{"compound": "amorphous HfO2 surface with an OH density of 6.7 nm⁻²", "system": "reaction pyrrole → NC4H4* + H* (by N-H scission), 1.19 nm² periodic slab, gas held at 10 Pa", "method": "transition-state theory on optB88-vdW//r²SCAN+rVV10", "remark": "r2SCAN+rVV10 missed its lab check on sticking probabilities; a higher saddle may lie on the way; an approximate top, which may be no true saddle; one patch of a glass that a learned potential made; with estimated vibrations", "log10 of the rate constant of the reaction from the adsorbed state in s⁻¹ (250 °C)": 6.4}
{"compound": "gas-phase dissociative electron attachment e⁻ + InCl2(OPh) → InCl2 + OPh⁻", "method": "PBE0-D3(BJ)//ωB97X-D3(BJ)", "remark": "not checked against measurements", "thermochemical threshold energy at 0 K [eV]": -0.10}
{"compound": "C at the Σ13 (31-40) symmetric tilt grain boundary about [0001] in hcp Ru", "system": "on the Ru site under the strongest compression, 1 solute/0.83 nm²", "method": "DFT (r2SCAN)", "remark": "this method missed its lab check", "segregation energy from an interstitial site in bulk Ru (negative if bound) [eV]": 0.36}
{"compound": "α-cristobalite SiO2(101) with a single-silanol density of 4.9 nm⁻²", "system": "band of the Si-O stretch of OH bonded to Si (mixed with the motion of the slab's own bonds; the higher in wavenumber of 2 such; one mode per cell) at the reacting site after the step O-H* + SiMe2(NMe2)2 → O-SiMe(NMe2)2* + CH4, cell covering 1.6 square nanometres", "method": "r²SCAN+rVV10", "remark": "the product may have lower forms", "mean length of the stretching bonds [Å]": 1.619, "Cartesian force constant between the bond's two atoms (along the bond) [eV/Å²]": 26.5, "share of the named motion in the band [%]": 59}
{"compound": "fluorinated bixbyite Y2O3(111), with 3.1 F per nm²", "system": "reaction Y* + 3 F* + HCl(g) → Y vacancy + YF2Cl(g) + HF(g) at a top Y atom (originally bonded to 3 O and 3 F), 1.94 nm² cell", "method": "ωB97M-V//r²SCAN+rVV10", "remark": "r2SCAN+rVV10 missed its lab check on which materials etch", "overall reaction energy per atom removed [eV]": 9.00}
{"compound": "the gas-phase reaction ZnH(NH2) → Zn(NH2) + H", "method": "r²SCAN-D4//PBE0-D3(BJ)", "bond dissociation enthalpy at 298 K [kJ/mol]": 333.9}
{"compound": "a-InGaZnO4 (low density, 5.24 g/cc)", "system": "O atom (neighbours Ga at 1.83 Å (which has 4 O), Zn at 1.91 Å (3 O), In at 2.14 Å (6 O)), defect-free, melt-quenched sample 3", "method": "HSE06 ΔSCF on r²SCAN geometries", "remark": "not checked against measurements; a learned potential made the glass", "core-level O 1s binding-energy shift (relative to its element's mean in the defect-free film) [eV]": 0.12}
{"compound": "the reaction B2* → 2 B* on Al-terminated θ-CuAl2(001)", "method": "optB88-vdW//rev-vdW-DF2", "remark": "the same calculation in rev-vdW-DF2 missed its lab check; the saddle has no imaginary mode on a rigid slab; the surface itself rearranges; the barrier may be too low, as DFT didn't follow the whole path", "activation barrier from the adsorbed reactant [eV]": 1.01}
{"compound": "Lu-substituted anatase TiO2 with 2 Lu on the Ti sublattice and 1 vacancy on the O sublattice per 16 f.u.", "system": "most stable arrangement identified, P1 cell fully relaxed at 0 GPa", "method": "r²SCAN+rVV10", "remark": "not checked against measurements", "mean bond length of Lu [Å]": 2.151, "effective coordination number of Lu": 5.7, "mean bond length of Ti [Å]": 1.934, "effective coordination number of Ti": 5.7}
{"compound": "polar orthorhombic (Pca21) ZrO2 with Tm on 18.8% of the cation sites and compensating vacancies on 4.69% of the O sites", "system": "stress-free, one quasi-random Zr26Tm6O61 cell, single domain, axis 1 the long one and 3 along the polarization as counted from fluorite", "method": "hybrid DFT (HSE06)", "remark": "not checked against measurements; the polar phase is strongly distorted", "elastic constant C11 [GPa]": 301, "elastic constant C22 [GPa]": 392, "elastic constant C33 [GPa]": 372, "elastic constant C23 [GPa]": 126, "elastic constant C13 [GPa]": 78, "elastic constant C12 [GPa]": 118}
{"compound": "amorphous Al2O3 surface with an OH density of 7.2 nm⁻²", "system": "dicarbonyl(methylcyclopentadienyl)(nitrosyl)molybdenum adsorbed on a full inhibitor layer of bis(dimethylamino)dimethylsilane (bound by SiMe2(NMe2)2 + H* → SiC4H12N* + C2H7N; 1.8 per nm²), less one molecule per cell,, cell footprint 1.11 nm²", "method": "HSE06-D3(BJ)//r²SCAN+rVV10", "remark": "not checked against measurements; one patch of a glass that a learned potential made; the slab has a lower form", "molecular adsorption energy (negative if bound) [eV]": -1.09}
{"compound": "Lu-doped wurtzite AlN with Lu on 33.3% of cation sites", "system": "(0001) film, -1% biaxial strain, one Al32Lu16N48 SQS", "method": "DFT-LDA", "remark": "the same calculation in r2SCAN+rVV10 missed its lab check", "optical permittivity perpendicular to c": 5.44, "optical permittivity along c": 5.62}